Computed values

Formula; System; Method; Remark; Result
amorphous InGaZnO4; "O atom (neighbours Ga at 1.92 Å (which has 5 O), Zn at 1.92 Å (3 O), Zn at 1.97 Å (4 O); 3.32 Å from the defect) at an O vacancy (charge 0; the missing O was bonded to 1 In, 1 Ga and 2 Zn; nearest metals Ga at 1.8 Å, In at 2.3 Å, Zn at 2.5 Å, Zn at 2.5 Å and Zn at 3.2 Å)"; HSE06 ΔSCF on r2SCAN geometries; "not checked against measurements; a learned potential made the glass"; O 1s BE shift vs. mean O BE of the defect-free film 0.07 eV
perovskite SrTiO3 with 2 Nd for Sr and 1 Sr vacancy in 4 formula units; lowest arrangement found, stress-free, space group Cm, pseudocubic axes a ≤ b ≤ c; DFT (PBEsol); not checked against measurements; "a-axis lattice constant 3.813 angstrom; unit cell parameter b 3.863 angstrom; cell parameter along the c axis 3.866 angstrom; cell volume divided by the number of formula units 56.94 Å3; average inter-octahedral bond angle at the shared anions 161.6 deg; maximum absolute deviation of the lattice angles α, β, γ from 90° 0.1 deg"
elementary step MoO(NH)(OH)* → Mo(NH)(OH)* + O* on β-Mo₂N(001) (Mo/N termination); -; harmonic transition-state theory on rev-vdW-DF2; this method missed its lab check on barriers; "log10 k_fwd (s⁻¹) at 200 °C 3.5; log10 k_fwd (s⁻¹) at 300 °C 5.2; log10 k_fwd (s⁻¹) at 400 °C 6.3; log10 of the reverse rate coefficient in s⁻¹ per surface site at 300 °C, for unit coverages of the reacting species 6.6"
Mo(C6H6)2 adsorbed on Mo(110) precovered with 4.6 H per nm²; 1.75 nm² cell; rev-vdW-DF2; this method missed its lab check on clean surfaces; "binding energy to the surface (negative if bound) -1.97 eV; change in adsorption energy relative to the clean surface (positive = weaker binding) 0.06 eV"